First-principles data

We ran DFT-r2SCAN on interstitial Br (Br(i)) in Zr7N8 (space group P-1) and found that its effective volume of one added bromine atom is 12.6 Å³ and its total magnetic moment of the cell with one extra Br atom relative to the pristine cell is 0.00 μ_B.